Calculated properties

Al4CuMn4Ge (P4/m), (111) surface plane; r²SCAN; work function 4.20 eV
Fe4WB2P (I4/mcm), (102) surface plane; r²SCAN; work function 4.50 eV